Calculated properties

## ZrLa2BaO6 [P21/c, #14], ε_[010] = -1%, uniaxial
PET-OMat-S (machine-learned potential) results
volume: 17 Å^3/atom

## K3Rb2Cl5 [C2/m, #12], +1.2% isotropic strain within the (010) plane
PBEsol results
calculated smallest valence-to-conduction band gap at the same k-point: 5.040 eV

## cubic TiCaO3, at 1.5 gigapascals
GW (G0W0@PBE) results
calculated smallest valence-to-conduction band gap at the same k-point: 3.900 eV
lab value: TiCaO3 (orthorhombic perovskite, Pnma) at ambient pressure: smallest direct gap 3.5 eV (Gamma-Gamma, approximate)

## GaAuK2H6 [Fm-3m, #225], at 3 gigapascals
revPBE+D3(BJ) results
electronic DOS in a window of about ±0.2 eV centered on the Fermi energy: 0.120 states/eV per atom

## Ga3AlO6 [Cm], +1% biaxial strain in the (100) plane
PBE results
hole effective mass (harmonic mean over directions): 3.594 m0
E_strain: 1.434 meV atom⁻¹
average in-plane stress (tensile positive): 2.340 GPa

## NiCoWMn [Fmmm, #69], -1.5% isotropic strain within the (001) plane
r2SCAN results
volume: 11 Å^3/atom

## K4AgAuP2 [C2/m], C2/m order with 100% unlike pairs
optB88-vdW results
calculated E_gap: 1.1 eV

## CuAl [P4/mmm, #123], -1% isotropic strain within the (110) plane
r2SCAN results
electronic DOS in a window of about ±0.2 eV centered on the Fermi energy: 0.279 states/eV per atom
mean Fermi velocity ⟨vF⟩: 9.350 10⁵ m/s
E_strain: 2.310 meV atom⁻¹
average in-plane stress (tensile positive): -2.908 GPa